Task: estimate the ωB97M-V//r2SCAN+rVV10 result for the reaction H2(g) + Cl* → H* + HCl(g) (exchange with a surface group; the two bonds swap partners) at a surface Si atom on Cl/Si(001)-(2×1) with ε∥ = +3.0% (2.51 nm² cell) (remark: not checked against measurements).
Answer: ΔE_ads before reaction (negative if bound) -0.04 eV, ΔE_rxn from the separated reactants to the separated products 0.74 eV, reaction energy to the adsorbed product state, referenced to the separated reactants, before desorption 0.60 eV and energy required to desorb the gaseous product 0.14 eV

Task: estimate the PBEsol on r2SCAN+rVV10 geometries result for Mg substituting for Al at the 180° domain wall on (11-20) in wurtzite AlN (the armchair inversion boundary, charge -1, one defect per 107 Å² of wall, wall moving held flat) (remark: not checked against measurements; uncorrected for its images' field, which can attract the wall).
Answer: energy barrier for the DW to step through the point defect, easy direction of motion 1.777 eV, migration barrier for the domain-wall step through the defect, harder direction 1.777 eV, maximum cumulative energy rise as the domain wall passes the defect, easier direction 1.913 eV and ΔE_barrier for the DW to pass the defect, overall, harder direction 1.913 eV

Task: estimate the DFT (r2SCAN) result for the vacancy-mediated jump of one Ga solute atom into an adjacent vacant Ru site in Ru (space group No. 194) (2.64 Å jump with fractional vector 0.33, 0.67, 0.5) (remark: not checked against measurements).
Answer: saddle-point energy relative to the initial state 0.73 eV

Q: What does hybrid DFT (HSE06) give for N on O's site next to interstitial F in alpha-quartz SiO2 (space group P3221) (charge -1, spin 1/2, about C1 symmetry, nucleus: Si with 3 O at 1.66 to 1.72 Å, 1 F at 1.72 Å and 1 N at 1.73 Å, 1.73 Å from the atom with the most spin)?
A: The spin density integrated over the atom's Voronoi cell is -0.008 electrons, the l = 0 projected spin population in the atom's PAW sphere is -0.004 electrons, the local p-channel spin population (PAW-sphere projection) is -0.007 electrons and the d-orbital spin population in the atom's PAW sphere is -0.001 electrons.

Task: estimate the r2SCAN on HSE06 geometries result for a B_Si center in 3C-SiC (3C polytype, charge 0, spin 1/2, about C3v symmetry, nucleus: Si with 4 C at 1.88 to 1.91 Å, 4.9 Å from the atom with the most spin, mean of 3 alike) (remark: the isotropic part lacks core polarization).
Answer: isotropic ²⁹Si hyperfine parameter A_iso -4.82 MHz and ²⁹Si anisotropic hyperfine parameter b (with A∥ = a + 2b) -2.33 MHz

Q: What does DFT (r2SCAN) give for an In_Zn center in ZnO (in its lowest form at each charge) (remark: not checked against measurements)?
A: The lowest of the three principal elastic dipole components, charge +1, Fermi level pinned to the VBM (positive = lattice dilation) is 7.3 eV, the middle of the three eigenvalues of the elastic dipole P, charge state q = +1, Fermi level pinned at the VBM, P > 0 for expansion is 9.2 eV and the maximum eigenvalue of the elastic dipole tensor Pij for q = +1 and EF = E_VBM (positive = expansive) is 9.2 eV.

Task: estimate the RPBE result for Mn at the Mo(110)/Si-terminated 3C-SiC(111) coincidence interface (one solute atom per 0.84 nm², matched at 6:5 surface cells, rotated by 19.5°, SiC strained by 2.3% and 0.2%) (remark: the same calculation in r2SCAN missed its lab check; an idealized interface, with no sites tried inside the SiC).
Answer: Rice-Wang embrittlement energy per solute atom, signed negative for embrittlers and positive for cohesion enhancers, solute ending up on the Mo fracture surface -0.26 eV

Task: estimate the DFT (r2SCAN) result for polar orthorhombic (space group No. 29, Pca2_1) ZrO₂ containing Mo on 12.5% of cation sites and compensating cation-site vacancies on 6.25% of cation sites (stress-free, one quasi-random Zr26Mo4O64 cell, uniform polarization reversal through the tetragonal structure) (remark: not checked against measurements; the tetragonal structure is distorted).
Answer: energy barrier to polarisation reversal, ΔEb 92.5 meV per formula unit, energy of the switched state relative to the initial state, with the dopant sites unchanged 53.9 meV per formula unit and spontaneous polarization Ps (half the switched charge along c) 38.4 μC cm⁻²

Task: estimate the r2SCAN + a Boltzmann size-effect model result for CaNiN (space group No. 131) ((101) top surface, current in that plane and perpendicular to [010], single crystal with fully diffuse surfaces) (remark: not checked against measurements; its bulk resistivity comes from a calculation that missed its lab check).
Answer: 295 K resistivity of a square nanowire, 5 nm × 5 nm cross-section 1010 μΩ·cm, 295 K resistivity of a square nanowire, 10 nm × 10 nm cross-section 539 μΩ·cm and 295 K resistivity of a square nanowire, 20 nm × 20 nm cross-section 306 μΩ·cm

Task: estimate the hybrid DFT (HSE06) result for Ge on Hf's site in HfZrO4 (space group Pc) (polar orthorhombic phase, Hf and Zr in alternate (001) planes, charge -1, spin 1/2, about C1 symmetry, nucleus: O with 1 Ge at 1.86 Å, 1 Hf at 2.14 Å and 1 Zr at 2.20 Å, 1.86 Å from the atom with the most spin) (remark: this charge is never the stable one).
Answer: ¹⁷O hyperfine coupling (Axx + Ayy + Azz)/3 -73.0 MHz, anisotropic ¹⁷O hyperfine coupling constant b (A∥ = a + 2b) -16.8 MHz, ¹⁷O quadrupole coupling constant -4.42 MHz, ηQ 0.69, spin density integrated over the atom's Voronoi cell 0.099 electrons and l = 0 projected spin population in the atom's PAW sphere 0.009 electrons

Task: estimate the RPBE result for interstitial C at the metastable form of the coincidence interface of NiAl(110) with N-terminated wurtzite AlN(000-1) (one solute atom per 0.93 nm², matched at 8:11 surface cells, rotated by 12.4°, AlN strained by 3.7% and -2.7%) (remark: not checked against measurements; an idealized interface, with no sites tried inside the AlN; the clean interface may be only metastable).
Answer: lowest segregation energy relative to an interstitial site in bulk NiAl (negative = favored) -1.87 eV

Task: estimate the transition-state theory on rev-vdW-DF2//r2SCAN+rVV10 result for the reaction N-[C3H7Cl2Si]* + HfCp(NMe2)3 → N-Hf(C5H5)(NMe2)2* + [C3H7Cl2Si]NMe2 (HfCp(NMe2)3 = (cyclopentadienyl)tris(dimethylamido)hafnium) at a full inhibitor layer of trichloro(propyl)silane (bound by Si(nPr)Cl3 + H* → SiC3H7Cl2* + HCl; 2.6 per nm²) on amorphous Si₃N₄ with surface densities of 4.3 NH₂ and 4.3 NH per nm² (1.16 nm² cell, gas at 10 Pa) (remark: not checked against measurements; from a constrained structure, not a true saddle; its edge-sharing tetrahedra may be unusually reactive; one patch of a glass that a learned potential made; the final products' energy is unknown; the slab has a lower form; with estimated vibrations).
Answer: log10(net TOF / s⁻¹) at 150 °C, without competing reactions -82.3, log10(net TOF / s⁻¹) at 250 °C, without competing reactions -67.4 and log10(net TOF / s⁻¹) at 350 °C, without competing reactions -57.3

Q: What does TASK give for Ru2B3 (space group P63/mmc) (remark: not checked against measurements)?
A: The a-axis ρ₀λ figure of merit in the constant-mean-free-path approximation is 13.0 ×10⁻¹⁶ Ω m², the resistivity–mean free path product for transport along c, constant-λ approximation is 19.4 ×10⁻¹⁶ Ω m² and the ρλ averaged over directions at constant λ is 14.6 ×10⁻¹⁶ Ω m².

Q: What does B3LYP-D4/C-PCM with 12 explicit outer waters give for aqueous CH5N (singlet; ligand, in any protonation state: methylamine)?
A: The average number of H-bonds donated to outer-shell waters is 0.7 and the mean number of H-bonds accepted by the solute from the outer waters is 1.

Task: estimate the hybrid DFT (HSE06) result for hydrogen at an interstitial site near the junction of monoclinic-phase HfO₂(001) and amorphous SiO₂ (4.7 Å into the monoclinic HfO2 from interface 1, bonded to 1 O at charge +1, bonded to 3 Hf at charge -1) (remark: one site in one model; the H stays a proton, with its electrons on the stack's own atoms).
Answer: total spin magnetization in charge state 0 1 Bohr magnetons, shortest bond length of the H atom, to O, charge state 0 0.965 Å, intrinsic atomic orbital (IAO) partial charge of H in charge state 0 0.37 e and Hirshfeld spin population of the most spin-polarized atom, Hf, charge state 0 0.32 Bohr magnetons

Q: What does hybrid DFT (HSE06) give for a Sb_Si center in zinc-blende Ge₀.₅Si₀.₅ (ordered model, charge +1)?
A: The onsite force constant Φii of the antimony atom along any direction is 12.5 eV/Å².